Calculated properties

- AgCuHgGeSe4 in I-4, Ga substituting for Hg, 1 in 4: HSE calculated occupied-unoccupied gap 0.000 eV
- Rb2TeAt6 in I4/m, neutral At on the Te site, supercell of 36 atoms: M08-HX calculated occupied-unoccupied gap 2.413 eV, total spin moment per cell 1 μ_B, highest spin moment of any atom 0.383 μ_B
- CdIn2GeN4 in I-42m, neutral Cd vacancy, supercell of 32 atoms: GGA-PBEsol calculated occupied-unoccupied gap 0.172 eV
- Y3ScIn4N8 in Cm, neutral N vacancy (next to 4 In and 2 Y), supercell of 32 atoms: r²SCAN calculated occupied-unoccupied gap 0.000 eV
- ordered Sn0.4Ge0.6Te in R3m, Ga-on-Ge substitution (site 1 of 3), 16.7% Ga-doped: optB88-vdW calculated occupied-unoccupied gap 0.000 eV
- FrMnO6At in P312: HSE (remark: not the ground state) calculated occupied-unoccupied gap 1.973 eV, highest spin moment of any atom 2.900 μ_B
- 8H-ZnS in P63mc, Re substituting for Zn (site 2 of 4), 1 in 24: HSE calculated occupied-unoccupied gap 1.143 eV, total spin moment per cell 1 μ_B, highest spin moment of any atom 0.654 μ_B
- RbGeF2Cl in P21/m, O-on-Cl substitution, 1 out of 6: DD-RSH-CAM calculated occupied-unoccupied gap 4.149 eV, total spin moment per cell 1 μ_B, highest spin moment of any atom 0.196 μ_B
- CdCrF6 in R-3, neutral H in an interstitial position, supercell of 32 atoms: HSE calculated occupied-unoccupied gap 0.083 eV, total spin moment per cell 9 μ_B, highest spin moment of any atom 2.170 μ_B
- ZrSn2PtS8 in C2/m, Bi-on-Sn substitution, 1 out of 4: TM calculated occupied-unoccupied gap 0.000 eV
- ordered Ge0.75Si0.25 in P-1, neutral Ge vacancy (site 3 of 6), supercell of 32 atoms: GFN1-xTB (tight binding) calculated occupied-unoccupied gap 0.000 eV
- niobium ditelluride, ultrathin sheet: r²SCAN+rVV10 calculated occupied-unoccupied gap 0.000 eV
- Cd5ZnS3Te3 in Cm, neutral Te-on-Cd antisite (site 4 of 5), 36-atom cell: GGA-PBEsol calculated occupied-unoccupied gap 0.177 eV
- Ca9Sn3O2 in P-3m1, Mg-on-Ca substitution (14-fold site), 1 out of 18: DFT-LDA calculated occupied-unoccupied gap 0.016 eV
- monoclinic AlNbO4 in C2/m, Se substituting for Al, 1 in 6: HSE calculated occupied-unoccupied gap 2.222 eV, total spin moment per cell 1 μ_B, highest spin moment of any atom 0.222 μ_B
- Fe2P2O7 in C2/m: SCAN0 calculated occupied-unoccupied gap 5.252 eV, highest spin moment of any atom 3.743 μ_B
- double perovskite La2NiRuO6, Sb-on-Ni substitution, 1 out of 4: PBE0 (remark: doubtful: the k-mesh, or the interpolation on it, may be too coarse) calculated occupied-unoccupied gap 0.609 eV
- Sc6InN7 in I4/mmm: DFT-LDA calculated occupied-unoccupied gap 0.027 eV
- scheelite-type yttrium orthovanadate, Li-on-vanadium substitution, 1 out of 8: GGA-PBEsol calculated occupied-unoccupied gap 0.716 eV
- In3Ga2AlP6 in Pm, neutral P vacancy (site 1 of 6), 24-atom cell: HSE calculated occupied-unoccupied gap 0.000 eV
- CuHg2InSe4 in Cm: r²SCAN+rVV10 calculated occupied-unoccupied gap 0.000 eV
- Zn3V2O8 in Cmce, Co substituting for V, 1 in 4: HSE calculated occupied-unoccupied gap 1.269 eV, total spin moment per cell 4 μ_B, highest spin moment of any atom 2.571 μ_B
- Nb3Se5 in P1, S-on-Se substitution (site 4 of 10), 1 out of 30: HSE calculated occupied-unoccupied gap 0.000 eV
- orthorhombic copper germanate in Pmma, N-on-O substitution (3-fold site), 1 out of 18: rVV10 (remark: not the ground state) calculated occupied-unoccupied gap 0.023 eV